Simulation summary

r²SCAN gives Ge2Ni3SiTi3(10-10) [#189] (16.0 Å film) a surface energy γ of 2.37 J/m².